First-principles data

compound & symmetry & method & result \\
\hline
LaMg2Al & F-43m & r²SCAN & average atomic basin volume of lanthanum from Bader analysis 27.6 Å^3; average atomic basin volume of magnesium from Bader analysis 14.7 Å^3; average atomic basin volume of aluminum from Bader analysis 40.1 Å^3 \\
NaIn2VCl6 & Pnnm & r2SCAN+U+rVV10 & average atomic basin volume of sodium from Bader analysis 8.3 Å^3; average atomic basin volume of indium from Bader analysis 31.3 Å^3; average atomic basin volume of vanadium from Bader analysis 9.1 Å^3; average atomic basin volume of chlorine from Bader analysis 29.1 Å^3 \\
Zr2Pt3Au3 & R32 & r²SCAN & average atomic basin volume of zirconium from Bader analysis 12.8 Å^3; average atomic basin volume of platinum from Bader analysis 19.5 Å^3; average atomic basin volume of gold from Bader analysis 19.1 Å^3 \\
Zr2Fe2Co15 & R-3m & r²SCAN & average atomic basin volume of zirconium from Bader analysis 13.8 Å^3; average atomic basin volume of iron from Bader analysis 11.3 Å^3; average atomic basin volume of cobalt from Bader analysis 12.0 Å^3 \\
SrZn3Al2 & P6/mmm & r²SCAN & average atomic basin volume of strontium from Bader analysis 19.2 Å^3; average atomic basin volume of zinc from Bader analysis 21.8 Å^3; average atomic basin volume of aluminum from Bader analysis 14.6 Å^3 \\
TaV2Pd8 & C2/m & r²SCAN & average atomic basin volume of tantalum from Bader analysis 12.8 Å^3; average atomic basin volume of vanadium from Bader analysis 10.4 Å^3; average atomic basin volume of palladium from Bader analysis 16.2 Å^3 \\
BaAg5S4 & P-1 & r2SCAN+rVV10 & average atomic basin volume of silver from Bader analysis 22.2 Å^3; average atomic basin volume of barium from Bader analysis 26.5 Å^3; average atomic basin volume of sulfur from Bader analysis 27.6 Å^3 \\
Cs3Mo2Br9 & P6_3/mmc & r2SCAN+U+rVV10 & average atomic basin volume of cesium from Bader analysis 37.5 Å^3; average atomic basin volume of molybdenum from Bader analysis 15.1 Å^3; average atomic basin volume of bromine from Bader analysis 36.2 Å^3 \\